{"formula": "trigonal NbBGe2", "sg": "P3m1", "xc": "PET-OMat-S (machine-learned potential)", "lowest zone-centre optic mode frequency (negative when imaginary) [cm-1]": 118.2}